Computed values

tetragonal ordered Hf0.5Ti0.5S2 (I-4m2, tetragonal); PBE; formation energy per atom -1.3 eV atom⁻¹
L12 ScPt3; PBE; density of states within about 0.2 eV of the Fermi energy 0.709 states/eV per atom; shear modulus (VRH average) 91.96 GPa; E_VRH 238.8 GPa; C11 286.4 GPa; C12 153.2 GPa; C44 114.1 GPa
IrNiCu2 (P4mm); PBE; density of states within about 0.2 eV of the Fermi energy 1.043 states/eV per atom; mean magnitude of the group velocity on the Fermi surface 2.780 10⁵ m/s
rhombohedral BaSnO2 (R3m, rhombohedral); PBEsol; reciprocal of the direction-averaged inverse hole effective mass 1.112 m_e
orthorhombic TaNb3As2Bi2 (Pmm2, orthorhombic); PET-OMat-S (machine-learned potential); frequency of the lowest Γ-point optical mode (negative values denote imaginary frequencies) 47.06 1/cm
orthorhombic ordered PbS0.5Se0.5 (Pmm2, orthorhombic); PBE; formation energy per atom -0.5 eV atom⁻¹
cubic ordered Ge0.5Si0.5O2 (F-43m, cubic); rigid-ion Morse (force field); V/N 19 A^3/atom
tetragonal ZrO2 (I41/amd, tetragonal), keeping the TiO2 lattice; rev-vdW-DF2; effective mass of electrons 0.45 m_e
tetragonal TiO2 (P42/nmc, tetragonal); r2SCAN (remark: without LO-TO splitting); highest phonon wavenumber at q = 0 (without LO–TO splitting) 671 1/cm; vs observed: TiO2 (rutile, P42/mnm): highest zone-centre phonon 826 cm⁻¹ (Raman-active B2g mode)
hexagonal ZrMoS4 (P-6m2, hexagonal); r²SCAN+rVV10; ρ 4.320 g/cm³; average nearest-neighbor distance 2.492 Å; unit cell dimension a 3.366 Å; length of lattice vector c 12.36 Å; mean bond length between the S site and its 3 nearest neighbours 2.492 Å
orthorhombic AlMoCo2 (Cmmm, orthorhombic); SCAN; density of states within about 0.2 eV of the Fermi energy 0.654 states/eV per atom; mean magnitude of the group velocity on the Fermi surface 3.117 10⁵ m/s
orthorhombic Pd3AuCu4 (Pmm2, orthorhombic), ε_[001] = -1%, uniaxial; EAM (force field); energy relative to the unstrained structure 0.473 meV per atom; tension-positive uniaxial stress -1.110 GPa
InGa2AlSb2As2 (Cm), at 2 GPa; PBE; longest Sb–X distance (X = first-shell neighbor) 2.797 Å; dilatation ΔV/V -3.644 %
WMoSe4, sheet, +1% biaxial strain in its plane; r2SCAN; ionization potential (IP) 5.5 eV
tetragonal Fe2CoNi (P4/mmm, tetragonal), ε_[001] = -0.5%, uniaxial; LDA; density of states within about 0.2 eV of the Fermi energy 1.143 states/eV per atom; mean magnitude of the group velocity on the Fermi surface 2.443 10⁵ m/s; spin polarisation of the electronic states near the Fermi level -73.86 %; largest local spin magnetic moment μ_spin 2.585 μB; energy relative to the unstrained structure 0.122 meV per atom; tension-positive uniaxial stress -0.823 GPa
Bi2InSbTe6, sheet; optB88-vdW (remark: doubtful); ionization potential (IP) 5.2 eV